{"formula": "TiMoN", "sg": "I4_1md", "case": "(110) facet, 4.4 Å film", "xc": "DFT (PBEsol)", "mean distance to the nearest neighbour [Å]": 1.949, "distance between the film's outermost nuclei [Å]": 2.961, "shortest distance between two atoms [Å]": 1.875}
{"formula": "thallium tetrafluoroaluminate", "sg": "I4/mcm", "case": "neutral fluorine vacancy (V_F) (2-fold site), 24-atom cell", "xc": "DFT (PBEsol)", "mean outward shift of the defect site's first shell of neighbours [Å]": 0.007, "largest shift of a host atom [Å]": 0.132}